Simulation summary

With LDA, we obtain for hcp silver an electronic density of states near the Fermi level (within about 0.2 eV) of 0.294 states/eV per atom and a mean Fermi speed of 13.14 10⁵ m/s.